DFT-HSE06 run on ScYN2 (space group No. 65) finished: calculated widest gap near the Fermi level = 1.001 eV, calculated gap between filled and empty levels = 1.001 eV